Computed values

HSE06 gives a nearest-neighbor Mo<sub>In</sub>–H<sub>i</sub> pair in bixbyite In<sub>2</sub>O<sub>3</sub> (6-fold O-coordinated In site, mean distance 2.19 Å, total magnetic moment 1 μB for q = +3 and 2 μB for q = +2) (remark: the pair isn't bound at some charges) a (3+/2+) level relative to the valence band maximum of 2.00 eV and a (3+/2+) level's depth below the conduction band minimum of 0.61 eV. HISS gives a nearest-neighbor Fe<sub>Ga</sub>–Zn<sub>Ga</sub> pair in GaN (M<sub>tot</sub> = 4 μ_B at q = 0, M<sub>tot</sub> = 5 μ_B at q = -1, metastable state at q = 0) (remark: this method missed its lab check) a (0/1-) level relative to the valence band maximum of 0.79 eV and a (0/1-) level's depth below the conduction band minimum of 3.27 eV. HSE06 predicts that a nearest-neighbor Pt<sub>Si</sub>–Sb<sub>Si</sub> pair in Si (μ<sub>tot</sub>(q = 0) = 1 μB, μ<sub>tot</sub>(q = -1) = 0 μB) (remark: the spin is unsure) has a (0/1-) level relative to the valence band maximum of 0.92 eV and a (0/1-) level's depth below the conduction band minimum of 0.22 eV. DD-RSH-CAM gives the point defect Ti<sub>i</sub> in ordered In<sub>0.5</sub>Al<sub>0.5</sub>P [P-4m2] (remark: a lower state may be missing; less sure for a partly filled d or f shell; this method missed its lab check) a (3+/2+) level relative to the valence band maximum of 0.64 eV, a (3+/2+) level's depth below the conduction band minimum of 1.74 eV, a (2+/1+) level relative to the valence band maximum of 1.04 eV and a (2+/1+) level's depth below the conduction band minimum of 1.34 eV.